Calculated properties

1. Li$_{4}$CuZnSi$_{2}$ in P$\bar{4}$m2, wavelength: 633, thickness: 10: PBEsol difference in reflectivity between polarization directions at a wavelength of 633 nm 2 points, mean absorption cross section per unit volume of a small sphere in water at wavelengths from 400 to 700 nm 5.8 μm² per μm³, mean absorption cross section per unit volume of a small sphere in water at wavelengths from 700 to 1350 nm 18.0 μm² per μm³, mean interband contribution to Im ε between 800 and 2500 nm 9.8
2. Zr$_{7}$TaN$_{8}$ in P$\bar{6}$m2: r2SCAN magnetic moment 0.00 μ_B/atom
3. Tl$_{3}$SbS$_{3}$ in R3m: a fit to the RPA's screening (on r2SCAN's bands) range-separation parameter of the model dielectric function 1.19 Å⁻¹
4. La$_{2}$ZnGeC$_{6}$ in P$\bar{6}$m2: PBEsol formation enthalpy -0.34 eV per atom
5. AgTaO$_{3}$ in R$\bar{3}$c: r2SCAN+rVV10 with the gap of HSE06, with independent particles extinction coefficient k of the film at 193 nm 1.19, n$_{film}$(193 nm) 2.41
6. Bi$_{2}$O$_{2}$(TeO$_{3}$) in Aem2: r2SCAN+rVV10 elastic shear modulus 31 GPa, Young's modulus E 77 GPa
7. Ca3Ge2Cl12 in C2/m, gap: G0W0: derived from HSE06, and from the Bethe-Salpeter equation (on r2SCAN's bands, from G0W0's gap), with any spin-orbit correction first bright exciton energy with spin-orbit correction 4.85 eV
8. SbN in P63mc: HSE06+D3 (remark: relaxed again to a c axis 9% shorter than its try's) maximum phonon frequency ω$_{max}$ at Γ (HSE06, no NAC) 547 cm-1